DFT results

Q: What does GGA-PBEsol give for monoclinic Y4Sc2AlInN8 in Pm (remark: doubtful: it includes the strain energy of another functional's geometry)?
A: The energy of mixing from Y2ScAlN4 and Y2ScInN4 in the R3m structure is 10.44 meV/atom.